First-principles data

Si2N2O with an amorphous structure, reaction Si-N + H2O → Si-OH + H-N of one molecule with one Si-N bond, representative scissile bond of 1.75 Å, attacked Si center 4-fold coordinated by N, departing N 3-fold by Si, angled 109° and 121° from that bond by transition-state theory on r²SCAN+rVV10 (remark: not checked against measurements; a learned potential made the glass; the attacked bond doesn't fully break; no tunnelling or back reaction) => log10 of the prefactor in s⁻¹ (including the zero-point term, 25 °C) 14.0, log10 of the rate constant in s⁻¹ (once the molecule is beside the bond, 400 °C) -5.4, log10 of the rate per bond in s⁻¹ (in equilibrium with the gas at 1 bar, 400 °C) -10.8, log10 of the prefactor in s⁻¹ (including the zero-point term, 400 °C) 12.9, log10 of the rate constant in s⁻¹ (once the molecule is beside the bond, 900 °C) 2.1, log10 of the rate per bond in s⁻¹ (in equilibrium with the gas at 1 bar, 900 °C) -4.1
BSG oxide with a 4:15 B-to-Si atomic ratio (simulation cell Si30B8O72), reaction B-O + H2O → B-OH + H-O of one molecule with one B-O bond, local environment of one typical 1.36 Å bond: 3 O around the attacked B, 1 B and 1 Si around the departing O, with a 125° bond angle at the latter by transition-state theory on r²SCAN+rVV10 (remark: not checked against measurements; the glass is a bond-switching model; no tunnelling or back reaction) => log10 of the prefactor in s⁻¹ (including the zero-point term, 900 °C) 13.2
CH2-bridged OSG (SiCOH) with CH2 at 25% of the bridging sites (modeled as Si32C16O48H32), reaction Si-O + H2O → Si-OH + H-O of one molecule with one Si-O bond, for one representative 1.63 Å Si–O bond, attacked Si coordinated by 4 O, leaving O by 2 Si, Si–O–Si angle 144° by transition-state theory on r²SCAN+rVV10 (remark: not checked against measurements; the glass is a bond-switching model; rough, as the saddle's unstable mode wasn't resolved; no tunnelling or back reaction) => log10 of the prefactor in s⁻¹ (including the zero-point term, 900 °C) 10.4
low-k organosilicate glass (SiCOH) with a 2:3 CH3:Si ratio (Si27C18O45H54 supercell), reaction Si-O + H2O → Si-OH + H-O of one molecule with one Si-O bond, for one representative 1.63 Å Si–O bond, attacked Si coordinated by 3 O and 1 C, leaving O by 2 Si, Si–O–Si angle 145° by transition-state theory on r²SCAN+rVV10 (remark: not checked against measurements; the glass is a bond-switching model; no tunnelling or back reaction) => log10 of the prefactor in s⁻¹ (including the zero-point term, 25 °C) 13.2, log10 of the rate constant in s⁻¹ (once the molecule is beside the bond, 400 °C) -1.6, log10 of the rate per bond in s⁻¹ (in equilibrium with the gas at 1 bar, 400 °C) -5.2, log10 of the prefactor in s⁻¹ (including the zero-point term, 400 °C) 12.3, log10 of the rate constant in s⁻¹ (once the molecule is beside the bond, 900 °C) 4.0, log10 of the rate per bond in s⁻¹ (in equilibrium with the gas at 1 bar, 900 °C) -0.7
amorphous SiC:H with a hydrogen content of 42 at.% (simulation cell Si40C44H60), reaction Si-C + H2O → Si-OH + H-C of one molecule with one Si-C bond, at a representative 1.86 Å Si–C bond, with the attacked Si coordinated by 1 H and 3 C, and the leaving C by 4 Si at 95°, 104° and 109° to that bond by transition-state theory on r²SCAN+rVV10 (remark: not checked against measurements; the glass is a bond-switching model; no tunnelling or back reaction) => log10 of the prefactor in s⁻¹ (including the zero-point term, 900 °C) 12.3
amorphous organosilicate dielectric (SiCOH) containing one -CH3 group per silicon atom (simulated as Si22C22O33H66), reaction Si-O + H2 → Si-H + H-O of one molecule with one Si-O bond, for one representative 1.63 Å Si–O bond, attacked Si coordinated by 3 O and 1 C, leaving O by 2 Si, Si–O–Si angle 133° by transition-state theory on r²SCAN+rVV10 (remark: not checked against measurements; the glass is a bond-switching model; no tunnelling or back reaction) => log10 of the prefactor in s⁻¹ (including the zero-point term, 25 °C) 11.0, log10 of the rate constant in s⁻¹ (once the molecule is beside the bond, 400 °C) -7.9, log10 of the rate per bond in s⁻¹ (in equilibrium with the gas at 1 bar, 400 °C) -13.7, log10 of the prefactor in s⁻¹ (including the zero-point term, 400 °C) 10.8, log10 of the rate constant in s⁻¹ (once the molecule is beside the bond, 900 °C) -0.1, log10 of the rate per bond in s⁻¹ (in equilibrium with the gas at 1 bar, 900 °C) -5.1
amorphous hydrogenated silicon carbonitride (a-SiCN:H) containing 39 at.% hydrogen (Si36N22C28H54 model), reaction Si-H + HBr → Si-Br + H2 of one molecule with one Si-H bond, for a single site chosen for its low-energy transition state, bond length 1.5 Å, the Si under attack bound to 1 H, 2 N and 1 C and the departing H to 1 Si by transition-state theory on r²SCAN+rVV10 (remark: not checked against measurements; the glass is a bond-switching model; no tunnelling or back reaction) => log10 of the prefactor in s⁻¹ (including the zero-point term, 25 °C) 12.7, log10 of the rate constant in s⁻¹ (once the molecule is beside the bond, 400 °C) 5.2, log10 of the rate per bond in s⁻¹ (in equilibrium with the gas at 1 bar, 400 °C) 2.0, log10 of the prefactor in s⁻¹ (including the zero-point term, 400 °C) 12.9, log10 of the rate constant in s⁻¹ (once the molecule is beside the bond, 900 °C) 8.6, log10 of the rate per bond in s⁻¹ (in equilibrium with the gas at 1 bar, 900 °C) 4.0
organosilica glass (SiCOH) with Si:CH3 = 3:1 (model composition Si30C10O55H30), reaction Si-CH3 + HCl → Si-Cl + CH4 of one molecule with one Si-CH3 bond, one representative site, d(Si–C) = 1.83 Å, attacked Si bound to 3 O + 1 C, leaving C to 3 H + 1 Si, ∠Si–C–X = 109°, 111°, 112° by transition-state theory on r²SCAN+rVV10 (remark: not checked against measurements; the glass is a bond-switching model; no tunnelling or back reaction) => log10 of the prefactor in s⁻¹ (including the zero-point term, 25 °C) 12.5, log10 of the rate constant in s⁻¹ (once the molecule is beside the bond, 400 °C) -2.3, log10 of the rate per bond in s⁻¹ (in equilibrium with the gas at 1 bar, 400 °C) -7.9, log10 of the prefactor in s⁻¹ (including the zero-point term, 400 °C) 12.5, log10 of the rate constant in s⁻¹ (once the molecule is beside the bond, 900 °C) 4.0, log10 of the rate per bond in s⁻¹ (in equilibrium with the gas at 1 bar, 900 °C) -2.1